Calculated properties

transition-state theory on rev-vdW-DF2//r²SCAN+rVV10 predicts that the reaction C2H5S* → C2H4 + S* + H* at a full inhibitor layer of ethanethiol (bound by EtSH + OH* → C2H5S* + H2O; 3.3 per nm²) on a-HfO2 with a surface OH coverage of 6.7 per nm² (1.19 nm² cell) (remark: r2SCAN+rVV10 missed its lab check on layers' densities and losses; one patch of a glass that a learned potential made; the reference surface relaxed to a lower form; with estimated vibrations) has a log10 of the net rate per site in s⁻¹, ignoring competing reactions (150 °C) of -9.0, a log10 of the net rate per site in s⁻¹, ignoring competing reactions (250 °C) of -4.9, a log10 of the net rate per site in s⁻¹, ignoring competing reactions (350 °C) of -2.1 and a log10 of the net rate per site in s⁻¹, ignoring competing reactions (450 °C) of -0.1. transition-state theory on optB88-vdW//r²SCAN+rVV10 predicts that the reaction [C4H11N]* + HfCl4 → [C4H11N]·HfCl4* at a full inhibitor layer of butylamine (bound by BuNH2 → C4H11N*; 1.7 per nm²) on amorphous Si3N4 with 4.3 NH2 and 4.3 NH per nm² (1.16 nm² cell, gas at 10 Pa) (remark: not checked against measurements; an unconfirmed saddle; its edge-sharing tetrahedra may be unusually reactive; one patch of a glass that a learned potential made; the product can fall back, so it assumes a further step that takes 1 s; the reference layer relaxed to a lower form; the separated products may be too high; the slab has a lower form; with estimated vibrations) has a log10 of the net rate per site in s⁻¹, ignoring competing reactions (150 °C) of -8.8, a log10 of the net rate per site in s⁻¹, ignoring competing reactions (250 °C) of -7.2 and a log10 of the net rate per site in s⁻¹, ignoring competing reactions (350 °C) of -6.0. transition-state theory on optB88-vdW//r²SCAN+rVV10 gives the reaction Mo(CO)3(cht·H)* + H2 → Mo(CO)2(cht·H)(H2)* + CO on amorphous SiO2 with 4.1 OH per nm², carrying the product of O-H* + Mo(cht)(CO)3 → O-Mo(CO)3(cht·H)* (1.45 nm² cell, gas at 10 Pa) (remark: not checked against measurements; from a constrained structure, not a true saddle; one patch of a glass that a learned potential made; the slab has a lower form; with estimated vibrations) a log10 of the net rate per site in s⁻¹, ignoring competing reactions (150 °C) of -11.7, a log10 of the net rate per site in s⁻¹, ignoring competing reactions (250 °C) of -9.1, a log10 of the net rate per site in s⁻¹, ignoring competing reactions (350 °C) of -7.3 and a log10 of the net rate per site in s⁻¹, ignoring competing reactions (450 °C) of -6.0. transition-state theory on r²SCAN+rVV10 predicts that the reaction Ru(EtCp)(dmpd) → Ru(EtCp)* + dmpd* (Ru(EtCp)(dmpd) = (2,4-dimethylpentadienyl)(ethylcyclopentadienyl)ruthenium) at a full inhibitor layer of acetylacetone (enol) (bound by Hacac → C5H7O2* + ½ H2; 3.4 per nm²), less one molecule per cell, on bare TiN(100) slab (1.78 nm² cell, gas at 10 Pa) (remark: not checked against measurements; from a constrained structure, not a true saddle; its electronic state is in doubt; the final products' energy is unknown; with estimated vibrations) has a log10 of the net rate per site in s⁻¹, ignoring competing reactions (150 °C) of -54.1, a log10 of the net rate per site in s⁻¹, ignoring competing reactions (250 °C) of -44.0 and a log10 of the net rate per site in s⁻¹, ignoring competing reactions (350 °C) of -37.2. transition-state theory on r²SCAN+rVV10 predicts that the reaction InMe3 → InMe2* + Me* (InMe3 = trimethylindium) at a full inhibitor layer of (dimethylamino)trimethylsilane (bound by SiMe3(NMe2) → SiC5H14N* + ½ H2; 2.0 per nm²) on bare Mo(110) slab (1.54 nm² cell, gas at 10 Pa) (remark: not checked against measurements; from a constrained structure, not a true saddle; other bonds change too; the inhibitors move aside, over an unknown barrier; the top may be a constrained point on the way into the layer; with estimated vibrations) has a log10 of the net rate per site in s⁻¹, ignoring competing reactions (150 °C) of -2.6, a log10 of the net rate per site in s⁻¹, ignoring competing reactions (250 °C) of -2.4 and a log10 of the net rate per site in s⁻¹, ignoring competing reactions (350 °C) of -2.2. transition-state theory on r²SCAN+rVV10 predicts that the reaction Hf(OiPr)4 → Hf(OiPr)3* + OiPr* (Hf(OiPr)4 = tetraisopropoxohafnium) at a full inhibitor layer of butanethiol (bound by BuSH → C4H9S* + ½ H2; 5.7 per nm²) on bare Ru(0001) slab (1.57 nm² cell, gas at 10 Pa) (remark: not checked against measurements; a surface atom is drawn up, over an unknown barrier; from a constrained structure, not a true saddle; its electronic state is in doubt; the final products' energy is unknown; with estimated vibrations) has a log10 of the net rate per site in s⁻¹, ignoring competing reactions (150 °C) of -91.3, a log10 of the net rate per site in s⁻¹, ignoring competing reactions (250 °C) of -74.9 and a log10 of the net rate per site in s⁻¹, ignoring competing reactions (350 °C) of -63.7. transition-state theory on r²SCAN+rVV10 gives the reaction O-H* + IMe → O* and (IMe·H)* (IMe = 1,3-dimethylimidazol-2-ylidene) on a-Al2O3 with a surface OH coverage of 7.2 per nm² (1.11 nm² cell, gas at 10 Pa) (remark: this method missed its lab check on sticking probabilities; no saddle was found; one patch of a glass that a learned potential made; the product can fall back, so it assumes a further step that takes 1 s; the slab has a lower form) a log10 of the net rate per site in s⁻¹, ignoring competing reactions (150 °C) of -1.5, a log10 of the net rate per site in s⁻¹, ignoring competing reactions (250 °C) of -1.3, a log10 of the net rate per site in s⁻¹, ignoring competing reactions (350 °C) of -1.3 and a log10 of the net rate per site in s⁻¹, ignoring competing reactions (450 °C) of -2.6. transition-state theory on r²SCAN+rVV10 gives the reaction [C5H7O2]* + Mo(PhEt)2 → [C5H7O2]Mo(PhEt)* + PhEt (Mo(PhEt)2 = bis(ethylbenzene)molybdenum) at a full inhibitor layer of acetylacetone (enol) (bound by Hacac → C5H7O2* + ½ H2; 2.7 per nm²) on bare W(110) slab (1.48 nm² cell, gas at 10 Pa) (remark: not checked against measurements; from a constrained structure, not a true saddle; the constraint may raise the top; with estimated vibrations) a log10 of the net rate per site in s⁻¹, ignoring competing reactions (150 °C) of -35.0, a log10 of the net rate per site in s⁻¹, ignoring competing reactions (250 °C) of -28.9 and a log10 of the net rate per site in s⁻¹, ignoring competing reactions (350 °C) of -24.7. transition-state theory on rev-vdW-DF2//r²SCAN+rVV10 predicts that the reaction HfCp2Cl2 → Hf(C5H5)2Cl* + Cl* (HfCp2Cl2 = dichlorobis(cyclopentadienyl)hafnium) at a full inhibitor layer of acetylacetone (enol) (bound by Hacac → C5H7O2* + ½ H2; 2.7 per nm²), less one molecule per cell, on bare Cu(111) slab (1.48 nm² cell, gas at 10 Pa) (remark: not checked against measurements; a lower path may exist; the inhibitors move aside, over an unknown barrier; the product can fall back, so it assumes a further step that takes 1 s; with estimated vibrations) has a log10 of the net rate per site in s⁻¹, ignoring competing reactions (150 °C) of -12.7, a log10 of the net rate per site in s⁻¹, ignoring competing reactions (250 °C) of -12.9 and a log10 of the net rate per site in s⁻¹, ignoring competing reactions (350 °C) of -12.9. transition-state theory on r²SCAN+rVV10 gives the reaction Si-H* + SiCl4 → Si-Cl* + SiHCl3 on H-passivated Si(100)-2×1 with each dimer atom bonded to one H (1.18 nm² cell, gas at 10 Pa) (remark: this method missed its lab check on sticking probabilities) a log10 of the net rate per site in s⁻¹, ignoring competing reactions (150 °C) of -16.7, a log10 of the net rate per site in s⁻¹, ignoring competing reactions (250 °C) of -13.4, a log10 of the net rate per site in s⁻¹, ignoring competing reactions (350 °C) of -11.2 and a log10 of the net rate per site in s⁻¹, ignoring competing reactions (450 °C) of -9.6. transition-state theory on rev-vdW-DF2//r²SCAN+rVV10 predicts that the reaction SiH3Cl → SiH3* + Cl* on adsorbate-free Ge(100) with p(2×2) dimer buckling (1.28 nm² cell, gas at 10 Pa) (remark: this method missed its lab check on sticking probabilities; a by-product's leaving isn't counted; a lower path may exist; the product can fall back, so it assumes a further step that takes 1 s) has a log10 of the net rate per site in s⁻¹, ignoring competing reactions (150 °C) of 0.5, a log10 of the net rate per site in s⁻¹, ignoring competing reactions (250 °C) of -1.2, a log10 of the net rate per site in s⁻¹, ignoring competing reactions (350 °C) of -2.7 and a log10 of the net rate per site in s⁻¹, ignoring competing reactions (450 °C) of -3.8.